DFT-PBEsol run on In2AlAs3 (P3m1), on the lattice of In2AlSb3 finished: mean distance to the nearest neighbour = 2.722 Å, mean distance from the As site to its 4 nearest neighbours = 2.772 Å
DFT-PBEsol run on NiMn (#123), with the lattice vectors of NiPt finished: mean distance to the nearest neighbour = 2.603 Å, mean distance from the Mn site to its 12 nearest neighbours = 2.629 Å
DFT (r2SCAN) run on ordered Hf1.5Ti1.5N2O3 (#8), +2.4% (001) biaxial strain, out-of-plane dimension fixed finished: mean distance to the nearest neighbour = 2.008 Å, shortest distance from Hf to its first shell of neighbours = 2.063 Å, longest distance from Hf to its first shell of neighbours = 2.204 Å
DFT-PBE run on ordered Ba0.5Sr0.5Sb2O6 (#10), -2.25% (001) biaxial strain, out-of-plane dimension fixed finished: mean distance to the nearest neighbour = 2.068 Å, shortest distance from Ba to its first shell of neighbours = 2.640 Å, longest distance from Ba to its first shell of neighbours = 2.645 Å